Calculated properties

## monoclinic Bi₄V₂O₁₁ (Cm)
DFT (r2SCAN) results
largest component of the Pockels tensor: 7.15 pm/V
largest product of the cubed refractive index and the Pockels coefficient: 83.0 pm/V
max. EO figure of merit n³r/ε_r (ε_r parallel to the field): 4.20 pm/V